According to DFT (r2SCAN), an In atom (bonded to 5 O; 3.15 Å from the defect) at interstitial H (charge +1; as a hydroxyl; nearest metals In at 2.6 Å, In at 2.8 Å, In at 2.9 Å, In at 2.9 Å and In at 3.1 Å) in indium zinc oxide (amorphous, 5 In per 1 Zn) (remark: such values missed their lab check, which had only other elements; a learned potential made the glass) has a ¹¹⁵In NMR quadrupolar coupling parameter C_Q of -191 MHz and an electric-field-gradient (EFG) asymmetry η of 0.52.
According to LAK on r2SCAN geometries, an In atom (bonded to 5 O at 2.07 to 2.17 Å) (the higher in coupling of 2 such) in amorphous In-Ga-Zn-O (In:Ga:Zn = 2:3:1) (defect-free, quenched sample 5) (remark: such values missed their lab check, which had only other elements; a learned potential made the glass) has a ¹¹⁵In NMR quadrupolar coupling parameter C_Q of 148 MHz.